Crystal & Space group & System & Method & Remark & Result \\
\hline
cubic SnTi$_{3}$ & Pm$\bar{3}$m & - & HSEsol & - & frequency of the lowest Γ-point optical mode (negative values denote imaginary frequencies) 133.6 cm-1 \\
tetragonal PdMn$_{2}$Hf$_{3}$ & P4/mmm & - & DFT (r2SCAN) & - & enthalpy of formation -0.27 eV/atom \\
ErIrSi3 & I4mm & - & SevenNet-0 (machine-learned potential) & - & enthalpy of formation -0.77 eV/atom \\
rhombohedral Ga$_{4}$InPAs$_{4}$ & R3m & - & r²SCAN+SOC & - & average volume per atom 23.3 A^3/atom \\
rhombohedral TiTeH$_{2}$ & R$\bar{3}$m & - & rVV10 & without LO-TO splitting & maximum zone-center phonon frequency (no LO-TO splitting) 1223 cm-1 \\
BaHfN2 & I-42d & - & PET-MAD-S 1.6 (machine-learned potential) & without LO-TO splitting & maximum zone-center phonon frequency (no LO-TO splitting) 814 cm-1 \\
tetragonal Al$_{2}$Ru$_{3}$Mo & P4/mmm & - & r²SCAN+SOC & - & average volume per atom 13.8 A^3/atom \\
tetragonal Sn$_{3}$CuBa & I4mm & - & hybrid DFT (HSE06) & - & average volume per atom 27.1 A^3/atom \\
rhombohedral GaYRb$_{2}$Br$_{6}$ & R$\bar{3}$ & - & DFT (r2SCAN) & doubtful & harmonic average of the effective mass of holes over crystal directions 0.849 mₑ \\
monoclinic RuMgO$_{4}$ & P2/c & - & DFT (r2SCAN) & - & average volume per atom 10.6 A^3/atom \\
Ag2GaBO4 & I-4 & +1.5% biaxial strain in the (001) plane & DFT (r2SCAN) & - & strain energy per atom 1.792 meV/atom; mean biaxial stress (tension positive) 1.657 GPa \\
trigonal SnPb$_{2}$SSe$_{2}$ & P$\bar{3}$m1 & - & DFT (r2SCAN) & doubtful: the gap is so narrow that the bands may be inverted & harmonic average of the effective mass of holes over crystal directions 0.099 mₑ \\
tetragonal TaSiAs & P4/nmm & - & hybrid DFT (HSE06) & - & calculated band gap 0.00 eV \\
L11 AgPt & R$\bar{3}$m & - & EAM (force field) & - & frequency of the lowest Γ-point optical mode (negative values denote imaginary frequencies) 76.22 cm-1 \\
Hf4RhZn & P4/mmm & - & DFT (PBEsol) & - & frequency of the lowest Γ-point optical mode (negative values denote imaginary frequencies) 63.04 cm-1 \\
tetragonal InPt$_{2}$Sc & P4/mmm & - & DFT (r2SCAN) & - & density of electronic states g(E) within roughly 0.2 eV on either side of the Fermi level 0.406 states/eV per atom; average electron speed at the Fermi level 6.058 10⁵ m/s; VRH shear modulus G 49.61 GPa; Hill-averaged Young's modulus 134.5 GPa; C$_{11}$ 191.6 GPa; C$_{12}$ 150.2 GPa \\
Cr5NiPt2N2 & I4/mmm & - & rev-vdW-DF2 & doubtful: it includes the strain energy of another functional's geometry & mixing enthalpy with respect to Pm$\bar{3}$m Ni$_{3}$PtN and Pm$\bar{3}$m Cr$_{3}$PtN 22.74 meV/atom \\
Al2PtPd & P4/mmm & on the lattice of Mg2PtPd & DFT (r2SCAN) & - & density of electronic states g(E) within roughly 0.2 eV on either side of the Fermi level 0.382 states/eV per atom; average electron speed at the Fermi level 7.328 10⁵ m/s \\
hexagonal Ga$_{3}$NP$_{2}$ & P6$_{3}$mc & - & PET-MAD-S 1.6 (machine-learned potential) & - & enthalpy of formation -0.33 eV/atom \\
rhombohedral BiInCdTe & R3m & - & r²SCAN+D3(BJ) & doubtful: it includes the strain energy of another functional's geometry & enthalpy of formation -0.26 eV/atom \\
Sc4PN3 & Pm-3m & - & HISS & - & average volume per atom 13.2 A^3/atom \\
cubic CTe$_{2}$ & Pa$\bar{3}$ & at a pressure of 3 GPa & PET-OMat-S+D3(BJ) (machine-learned potential) & - & frequency of the lowest Γ-point optical mode (negative values denote imaginary frequencies) 15.26 cm-1 \\
tetragonal AgPd$_{2}$Zr & I4/mmm & - & hybrid DFT (HSE06) & - & frequency of the lowest Γ-point optical mode (negative values denote imaginary frequencies) 130.8 cm-1 \\
tetragonal Mo$_{3}$Nb$_{3}$N$_{4}$ & P4mm & - & AM05 & - & density of electronic states g(E) within roughly 0.2 eV on either side of the Fermi level 0.389 states/eV per atom \\